{"compound": "Au₃Co₂", "space_group": "R3̄m, rhombohedral", "method": "EAM (force field)", "remark": "without LO-TO splitting", "highest optical phonon frequency at Γ [cm⁻¹]": 215}
{"compound": "Ir₃Ru₇", "space_group": "P3m1, trigonal", "method": "PBEsol", "unit-cell edge length a [angstrom]": 2.700, "cell parameter along the c axis [angstrom]": 21.42, "ρ [g/cc]": 15.77, "mean nearest-neighbor separation [angstrom]": 2.630}
{"compound": "InAlPAs", "space_group": "Pmm2", "method": "GW (G0W0 from PBE)", "theoretical band gap [eV]": 1.70}
{"compound": "titanium orthosilicate", "space_group": "F4̄3m, cubic", "system": "under 4 GPa", "method": "BLYP", "electron band mass [m0]": 3.57}
{"compound": "V₂ZnCdO₇", "space_group": "C2, monoclinic", "system": "under biaxial strain of +2.25% in the (001) plane, other dimensions fixed", "method": "PET-OMat-S (machine-learned potential)", "energy relative to the unstrained structure [meV/atom]": 7.724, "average in-plane stress (tensile positive) [GPa]": 3.784}
{"compound": "cubic dimagnesium germanide", "method": "PBE+D3(BJ)", "remark": "doubtful: the gap is so narrow that the bands may be crossed or inverted", "theoretical lowest direct bandgap [eV]": 1.203, "measured": "smallest direct gap 1.64 eV"}
{"compound": "BiAgAsI", "space_group": "R3m, rhombohedral", "method": "MACE-MPA-0+D3(BJ) (machine-learned potential)", "enthalpy of formation [eV per atom]": -0.17}
{"compound": "Tl3BiSbCl9", "space_group": "P3m1", "method": "PBE", "theoretical lowest direct bandgap [eV]": 2.762}
{"compound": "LuBr2", "space_group": "Fm-3m", "method": "PBEsol", "V/N [Å³/atom]": 26.1}
{"compound": "TeMoO₆", "space_group": "Pmm2, orthorhombic", "system": "under 6 GPa", "method": "PBE", "remark": "doubtful", "density of states within about 0.2 eV of the Fermi energy [states/eV per atom]": 0.058}
{"compound": "In₃B₅As₈", "space_group": "Pm, monoclinic", "method": "PBEsol", "V/N [Å³/atom]": 17.5}
{"compound": "CGeSi₁₄", "space_group": "P4̄2m, tetragonal", "method": "GFN1-xTB (tight binding)", "elastic stiffness c44 [GPa]": 60.88, "Hill-averaged Poisson ratio": 0.277, "theoretical Vickers hardness (Hv, empirical model) [GPa]": 7.464, "isotropic aggregate VP [km s⁻¹]": 8.135, "aggregate shear-wave velocity VS [km s⁻¹]": 4.518, "Debye temperature from elastic constants [K]": 547.6}
{"compound": "AlGa₂TiP₄", "space_group": "Pm, monoclinic", "method": "PET-OMat-S (machine-learned potential)", "incompressibility [GPa]": 73}
{"compound": "ordered CdSe₀.₅Te₀.₅", "space_group": "R3m, rhombohedral", "method": "LDA", "incompressibility [GPa]": 54}
{"compound": "YLu2ScO6", "space_group": "R3", "method": "PBEsol", "electron band mass [m0]": 0.51}
{"compound": "H₂MnO₂", "space_group": "C2/m, monoclinic", "system": "-1% axial strain in the [100] direction", "method": "rev-vdW-DF2", "largest local spin magnetic moment μ_spin [μ_B]": 4.466, "energy relative to the unstrained structure [meV/atom]": 0.312, "stress along the uniaxial loading direction (positive for tension) [GPa]": -0.878, "measured": "unstrained H2MnO2 (trigonal, P-3m1): ordered moment 4.9 μB (for Mn, 4.2 K)"}
{"compound": "lanthanum digermanide", "space_group": "P3̄m1, trigonal", "method": "PBEsol", "density of states within about 0.2 eV of the Fermi energy [states/eV per atom]": 0.617, "average vF [10⁵ m/s]": 5.671}
{"compound": "ordered Ge₀.₅Si₀.₅O₂", "space_group": "Cmmm, orthorhombic", "method": "MACE-MPA-0+D3(BJ) (machine-learned potential)", "V/N [Å³/atom]": 8.7}
{"compound": "Pb2TiSnO6", "space_group": "P4/mmm", "method": "LAK", "theoretical band gap [eV]": 2.40}
{"compound": "CuTa", "space_group": "C2/m, monoclinic", "system": "(010) in-plane biaxial strain of +1%", "method": "MACE-MPA-0 (machine-learned potential)", "energy relative to the unstrained structure [meV/atom]": 1.765, "average in-plane stress (tensile positive) [GPa]": 1.812}
{"compound": "SrBiSbO6", "space_group": "P312", "system": "at 20 GPa", "method": "r2SCAN", "lowest zone-center optical phonon frequency (negative if imaginary) [cm⁻¹]": 11.50, "mean electronic dielectric constant ε∞": 3.797, "n∞ (orientational average)": 1.949, "ne − no": -0.207}
{"compound": "Sc₂MgC₂", "space_group": "P6̄m2, hexagonal", "system": "(0001) in-plane biaxial strain of +1%", "method": "LDA", "energy relative to the unstrained structure [meV/atom]": 2.395, "average in-plane stress (tensile positive) [GPa]": 2.527}
{"compound": "CdCaCl₄", "system": "nanosheet", "method": "PBE", "ionisation energy [eV]": 8.01}
{"compound": "ordered Sn₀.₅Si₀.₅O₂", "space_group": "F4̄3m, cubic", "method": "GW (G0W0 from PBE)", "theoretical band gap [eV]": 5.87}